Calculated properties

Task: estimate the r2SCAN result for one added water molecule (whole or as two hydroxyls) in amorphous In-Ga-Zn oxide (In:Ga:Zn = 1:1:2) (charge 0, as two hydroxyls, with O bonded to Zn at 1.94 Å, Zn at 2.00 Å, In at 2.35 Å, and O bonded to Zn at 2.05 Å, In at 2.21 Å) (remark: a learned potential made the glass).
Answer: highest harmonic wavenumber of the defect with the host atoms frozen 3739 1/cm and ⟨q_Bader⟩ of those O atoms -1.25 e

Task: estimate the r2SCAN with semicore states result for an O atom (bonded to 1 In, 1 Ga and 1 Zn at 1.92 to 2.05 Å) in amorphous InGaZnO_x (In/Ga/Zn molar ratio 1/3/2) (defect-free, quenched sample 7) (remark: such values missed their lab check; a learned potential made the glass).
Answer: ¹⁷O quadrupolar coupling constant C_Q -3.93 MHz

Q: What does HSE06 on r2SCAN+rVV10 geometries give for layered hexagonal (held flat) GaN with compensating vacancies on 4.17% of the cation sites and compensating vacancies on 4.17% of the N sites (stress-free, Ga46N46 cell) (remark: this method missed its lab check)?
A: The calculated electronic band gap (counting any defect levels) is 1.55 eV.

Q: What does HSE06 give for silicon-site iron (FeSi) in β-Si3N4 (charge +1, spin 5/2, about Cs symmetry, nucleus: Si with 4 N at 1.71 to 1.76 Å, 3.23 Å from the atom with the most spin) (remark: a state with opposed spins is lower; not HSE06's ground state; the isotropic part lacks core polarization)?
A: The Si-29 contact hyperfine constant is 4.55 MHz and the anisotropic ²⁹Si hyperfine constant b (A∥ = a + 2b) is -0.41 MHz.